DFT results

Compound & Symmetry & Method & Remark & Result \\
\hline
intermetallic Y$_{12}$Co$_{6}$Ni & Im$\bar{3}$ & DFT-r2SCAN & - & field gradient Vzz (Ni) 0.00 ×10²¹ V/m² \\
CsRbPb$_{2}$As$_{2}$ (cesium rubidium lead arsenide) & P3m1 & r2SCAN+rVV10 & - & hole mass (in the ab plane) 0.55 m_e; hole mass (along c) 0.34 m_e \\
BiO$_{6}$SbTi & P$\bar{3}$1c & r2SCAN + SOC & - & valence spin splitting 0.00 meV; valence spin splitting coefficient α 0.00 eV Å; conduction spin splitting 0.00 meV; conduction spin splitting coefficient α 0.00 eV Å \\
intermetallic La$_{6}$Ir$_{3}$Ag & P2$_{1}$/m & DFT-r2SCAN & - & formation energy -0.65 eV/atom \\
CaGa$_{2}$SnO$_{6}$ (calcium gallium tin oxide) & R$\bar{3}$ & DFT-r2SCAN & - & mean Bader basin volume (Ca) 12.8 Å³; mean Bader basin volume (Ga) 7.4 Å³; mean Bader basin volume (Sn) 10.0 Å³; mean Bader basin volume (O) 15.2 Å³ \\
SrSn$_{5}$Te$_{6}$ (strontium tin telluride) & C2/m & r2SCAN+rVV10 & - & bulk modulus 44 GPa \\
Cs3W2OCl10 & I4/mmm & r2SCAN+U+rVV10 & - & volume 30.0 Å³/atom \\
GeS$_{4}$V$_{2}$ & C2/m & DFT-r2SCAN & With all its spins parallel, the crystal lies 2.0 meV per spin above this order in r2SCAN, which is far more than in the model. So its spins don't follow the model, and none of these values can be relied on & Curie Weiss temperature 153 K \\
intermetallic CaNiSn$_{4}$ & Cmcm & DFT-r2SCAN & - & mean Bader charge (Ca) 1.35 e; mean Bader charge (Ni) -0.51 e; mean Bader charge (Sn) -0.21 e \\
LaGaGe (lanthanum gallium germanide) & Cc & DFT-r2SCAN & - & absorption of a small sphere in water (400 to 700 nm) 14 μm²/μm³; absorption of a small sphere in water (700 to 1350 nm) 5.5 μm²/μm³ \\
LaCuGa6 & P4/mmm & DFT-r2SCAN & - & resistivity times mean free path along worst axis 33.9 ×10⁻¹⁶ Ω m² \\
HfNbSb & I4/mmm & DFT-r2SCAN & - & bulk modulus 135 GPa \\
intermetallic La$_{6}$AlSn & P4/mmm & DFT-r2SCAN & - & log moment slope with log volume 10.4; hydrostatic bulk modulus 41.7 GPa \\
intermetallic Sr$_{3}$Pd$_{2}$Cu$_{4}$ & C2/m & DFT-r2SCAN & - & mean Bader basin volume (Sr) 19.4 Å³; mean Bader basin volume (Pd) 28.3 Å³; mean Bader basin volume (Cu) 21.7 Å³ \\
BrMnO$_{4}$Tc & C2/m & DFT-HSE06 & - & calculated band gap 2.12 eV \\
intermetallic LaMgIn$_{2}$Al & I$\bar{4}$m2 & DFT-r2SCAN & - & electrons per atom (filled shells, La 5d) 2.2; band centre from the Fermi level (filled shells, La 5d) -2.05 eV; electrons per atom (filled shells, La 4f) 0.1; band centre from the Fermi level (filled shells, La 4f) -1.33 eV; electrons per atom (filled shells, In 5s) 1.1; band centre from the Fermi level (filled shells, In 5s) -6.49 eV \\